First-principles data

formula	symmetry	theory	remark	energy of mixing from Mo4WAl and Nb4WAl in the C2/m structure [meV/atom]
Nb2Mo2WAl	#8	revTPSS	doubtful: it includes the strain energy of another functional's geometry	4.709